DFT results

Crystal & System & Functional & Remark & Result \\
\hline
α-quartz SiO2 & Ga(Si)–C(O), charge 0, spin 1/2, about C1 symmetry, nucleus: O with 2 Si at 1.61 Å, 2.8 Å from the atom with the most spin & HSE06 & - & isotropic hyperfine interaction with the oxygen-17 nucleus -4.33 MHz; anisotropic ¹⁷O hyperfine coupling constant b (A∥ = a + 2b) -2.48 MHz; ¹⁷O quadrupole coupling constant -4.42 MHz; EFG asymmetry (Vxx − Vyy)/Vzz 0.50; site spin magnetisation (Voronoi-cell integration) 0.013 electrons; s contribution to the site's PAW-sphere spin magnetisation 0.001 electrons \\
monoclinic HfO2 & V(O)–C(O), charge +1, spin 1/2, on the O site with 4 Hf at a mean 2.20 Å and the O site with 3 Hf at a mean 2.08 Å, about C1 symmetry, nucleus: O with 4 Hf at 2.14 to 2.26 Å, 2.59 Å from the atom with the most spin & r²SCAN on HSE06 geometries & this charge is never the stable one; in a test radical the isotropic part was over 25% off the all-electron value & isotropic hyperfine interaction with the oxygen-17 nucleus -31.7 MHz; anisotropic ¹⁷O hyperfine coupling constant b (A∥ = a + 2b) -10.2 MHz \\